Simulation summary

formula, space group, system, method, remark, result
bulk BaF2, Fm-3m, etch reaction BaF2(s) + HNMe2(g) → BaF(NMe2)(g) + HF(g), HSE06-D3(BJ)//r2SCAN+rVV10, only r2SCAN+rVV10 has a lab check's verdict, overall reaction energy per atom removed 5.66 eV
A-lanthanum sesquioxide, -, "Cu_La, charge +1, spin 1/2, about C1 symmetry, nucleus: La with 7 O at 2.33 to 2.81 Å, 2.81 Å from the atom with the most spin", DD-PBE0 on HSE06 geometries, "a lower, rearranged state exists; the isotropic part lacks core polarization", isotropic ¹³⁹La hyperfine coupling a -12.5 MHz; axial ¹³⁹La hyperfine coupling b (A∥ = a + 2b) -0.80 MHz
c-BN, -, "Er on B's site, with the pure elements as reservoirs", r2SCAN with HSE06 band edges, not converged with the cell's size; the guest's 4f shell is frozen; not checked against measurements, formation energy with Fermi level in mid gap 9.37 eV; most stable charge with Fermi level in mid gap 0.00 e
HfZrO₄ (hafnium zirconate), Pc, "Ta_Hf, net spin 1 μB at charge -2 and 0 μB at charge -3", DD-r2SCAN, one charge is never the lowest (negative U), mass-weighted displacement ΔQ between the charge states (-2/-3) 8.31 amu^½ Å; largest displacement of an atom between the charge states (-2/-3) 0.51 Å
MoN (molybdenum mononitride), Pnma, "vacancy-mediated migration of Ta, on Mo's site, paired with a vacancy of Mo, axes b < c < a", DFT-r2SCAN, "this method missed its lab check; the perfect host can distort, which makes this less sure; a lower path may be missing", activation energy of diffusion at a fixed vacancy concentration 2.64 eV
cubic Sc2O3, Ia-3, "Li on Sc's site, on the 8a site with 6 O neighbours at a mean 2.12 Å", DFT-HSE06, a further charge may be stable, lowest stable charge -2 e
gaseous GaCl2(AsH3), -, name: (arsine)dichlorogallium, binary-encounter-Bethe (BEB) theory on G0W0 levels//ωB97X-D3(BJ), not checked against measurements, electron energy at the peak of the ionization cross section 64 eV
GaMe3 adsorbed on β-Si3N4(0001) with 6.0 Cl and 6.0 NH per nm², -, "coverage 0.67 per nm², reacted: split into GaC2H6Cl (with Cl from the surface, unbound) and CH3 (on Si), 1 Ga-C bond opened", ωB97M-V//r2SCAN+rVV10, not checked against measurements; other products may be lower, reactive adsorption energy from the gas (negative if exothermic) -1.03 eV
the reaction AlH(CH3)2* → Al(CH3)2* + H* on Al-terminated RuAl(100) precovered with 3.1 (Cp) per nm², -, 1.61 nm² cell, r2SCAN+rVV10//rev-vdW-DF2, the same calculation in rev-vdW-DF2 missed its lab check on clean surfaces' barriers; an adsorbed state may be short-lived, activation barrier from the adsorbed reactant 0.86 eV; reverse activation barrier from the separately adsorbed products 0.88 eV
breaking of the Si–H bond in Si(OH)₃-H by HF plus H₃O⁺ in water, -, "3 further explicit waters, etchant at 1 mol/L, its parts already together, associative path", DLPNO-CCSD(T)/CBS//B3LYP-D4 plus ωB97M-V/SMD solvation, this method missed its lab check, "Gibbs energy of the reactant complex relative to the separated reactants (25 °C) 26.8 kJ/mol; Gibbs energy of the first transition state relative to the separated reactants (Si-F forms and H transfer, 25 °C) 67.5 kJ/mol; Gibbs energy of the intermediate relative to the separated reactants (adduct, 25 °C) 52.2 kJ/mol; Gibbs energy of the second transition state relative to the separated reactants (Si-H breaks and H transfer, 25 °C) 77.3 kJ/mol; Gibbs energy of the product complex relative to the separated reactants (25 °C) -92.5 kJ/mol"
bare (110)-oriented tantalum surface, -, "C atom (bonded to 3 H and C) of intact adsorbed EtSH, coverage 0.81 per nm²", PBEsol ΔSCF on r2SCAN+rVV10 geometries, "not checked against measurements; at best metastable, as a reacted form is lower; a charge-transfer final state, so the main line may lie higher", "core-level C 1s binding-energy shift (relative to C bonded to 3 H and C in gaseous EtSH, after adding the adsorbate-free surface's work function) -0.89 eV"
Cl transfer to the surface (SiH₂Cl₂* → SiH₂Cl* + Cl*) on the Si-terminated Mo₃Si(110) slab with a preadsorbed I layer of 5.9 atoms nm⁻², -, 1.35 nm² cell, harmonic transition-state theory on RPBE//rev-vdW-DF2, "the saddle has no imaginary mode on a rigid slab; the layer rearranges into a higher form than its reference, and a lower one may exist; DFT didn't follow the whole path", "log10 of the backward rate constant in s⁻¹ (300 °C, per site at unit coverages) 7.9"
amorphous In-Zn-O with In:Zn = 1:3, -, "random atom, defect-free", r2SCAN ΔSCF, not checked against measurements; a learned potential made the glass, "core-level O 1s binding-energy shift (relative to its element's mean in the defect-free film, mean over the 22 sites where it's bonded to 1 In and 3 Zn) 0.11 eV; core-level O 1s binding-energy shift (relative to its element's mean in the defect-free film, mean over the 9 sites where it's bonded to 4 Zn) 0.17 eV; core-level Zn 2p binding-energy shift (relative to its element's mean in the defect-free film, mean over 14 sites) -0.02 eV; core-level Zn 2p binding-energy shift (relative to its element's mean in the defect-free film, lowest of 14 sites) -0.40 eV; core-level Zn 2p binding-energy shift (relative to its element's mean in the defect-free film, highest of 14 sites) 0.62 eV; scatter (1σ) of the core-level Zn 2p binding-energy shift (over 14 sites) 0.26 eV"
an O vacancy with added N near the interface of amorphous ZrO2 on amorphous Al2O3, -, 0.1 Å into the amorphous Al2O3 from interface 1, DFT-HSE06, one site in one model, "net spin moment (charge state +3) 0.00 μB; length of the N atom's shortest bond, to O (charge state +3) 1.387 Å; intrinsic atomic orbital (IAO) charge of the N atom (charge state +3) -0.15 e"
amorphous oxide with a metal composition of In:Ga:Zn = 1:3:6, -, "Zn atom (neighbours O at 2.00, 2.04 and 2.10 Å; H at 1.64 Å; nearest metal Zn at 2.62 Å; 1.64 Å from the defect) at interstitial H (charge -1; as H on metal; nearest metals Zn at 1.6 Å, Zn at 1.7 Å, Zn at 2.9 Å, Zn at 3.1 Å and Zn at 3.2 Å)", LAK on r2SCAN geometries, such values missed their lab check; a learned potential made the glass; usually not the lowest form at this charge; includes a lasting rearrangement of the glass, quadrupole coupling C_Q of ⁶⁷Zn -25.9 MHz; field-gradient asymmetry η 0.75
clean TiN(100) surface, -, "Cl atom (bonded to Ti of the surface) of the adsorbed product of the step WCl5 → WCl4* + Cl*, coverage 0.86 per nm²", r2SCAN on r2SCAN+rVV10 geometries, may be in another magnetic state; the product may have lower forms, "Bader charge of Cl (ground state) -0.66 e; Bader charge of Cl (with the core hole, counting its charge) 0.00 e; adsorbate's gain of Bader electrons with the core hole (which overstates the charge transfer) 0.52"
α-cristobalite SiO₂(101) with 4.9 Q³ silanols/nm², -, "C atom (in a molecule with no bond to the surface; bonded to H, 2 C and Hf; one of 10 alike) of intact adsorbed HfCp2Cl2, coverage 0.61 per nm²", r2SCAN+rVV10, -, bond length C-H 1.08 Å; shortest bond length C-C 1.41 Å; longest bond length C-C 1.42 Å; bond length C-Hf 2.49 Å; height above the adsorbate-free surface's top heavy atom 4.8 Å
amorphous In-Ga-Zn oxide (In:Ga:Zn = 2:1:2), -, "Ga atom (bonded to 4 O; 3.58 Å from the defect) at an O vacancy holding one H (charge +1; as H on metal; the missing O was bonded to 2 In and 1 Zn; nearest metals In at 2.0 Å, Zn at 2.1 Å, In at 2.1 Å, Zn at 2.9 Å and Ga at 3.6 Å)", DFT-r2SCAN, such values missed their lab check; a learned potential made the glass, quadrupole coupling C_Q of ⁷¹Ga 21.4 MHz; field-gradient asymmetry η 0.52
first intermediate in the aqueous oxidation of the Cd-S bond of Cd(OH)(H₂O)₂-SH (a cluster model of CdS) by Br₂, -, "3 further explicit waters, etchant at 1 mol/L, multistep oxidation; at this point: with the bond whole and no new group other than water on the metal", B3LYP-D4/C-PCM, -, Cd-S distance (bond to the leaving group) 2.767 Å
Si₂CN₄ (silicon carbodiimide nitride), Aea2, Cuᵢ, DD-RSH-CAM, a lower state may be missing; a charge may not be stable; a further charge may be stable; the carriers may be the host's own; this method missed its lab check, lowest stable charge -5 e
the reaction WOF4(g) + 2 NH3(g) → W(s) + N2(g) + H2O(g) + 4 HF(g), -, -, CCSD(T) with measured sublimation enthalpies, -, reaction enthalpy at 298 K 2.44 eV
reaction Cu(hfac)2* → Cu(hfac)* + hfac* on Al/Cu-terminated θ-CuAl2(101), -, hfac: hexafluoroacetylacetonate, harmonic transition-state theory on RPBE//rev-vdW-DF2, a bond is so stretched that an adsorbate may be little more than its pieces; the program warned about an electronic state; it probably has a faster way to split; no saddle was found on the path; further bonds break past the saddle, log10 of the forward rate constant in s⁻¹ (200 °C) 11.3; log10 of the forward rate constant in s⁻¹ (300 °C) 11.7; log10 of the forward rate constant in s⁻¹ (400 °C) 12.0
zinc-blende SiGe, F4̄3m, "nearest-neighbor Va_Si–C_Si pair, an ordered alloy, charge -1, Cs symmetry, atom: the defect's C, with 4 Ge as neighbours", DFT-r2SCAN, the ground state's spin is unsure; a nearby empty level may soften the modes too much; the cell may be too small, "on-site force constant (stiffest axis, with all other atoms held) 11.3 eV/Å²; on-site force constant (middle axis, with all other atoms held) 11.2 eV/Å²; on-site force constant (softest axis, with all other atoms held) 10.4 eV/Å²"
amorphous In-Zn oxide (In:Zn = 5:1), -, "O atom (bonded to 1 In and 3 Zn; 3.92 Å from the defect) at interstitial H (charge -1; as a hydroxyl; nearest metals Zn at 2.5 Å, Zn at 2.7 Å, In at 2.8 Å, In at 2.8 Å and In at 2.9 Å)", HSE06 on r2SCAN geometries, "such values missed their lab check; a learned potential made the glass; it may ionize in a larger cell; metals trap two of the electrons, and in HSE06 such forms are almost never as stable as charge +1", quadrupole coupling C_Q of ¹⁷O 2.83 MHz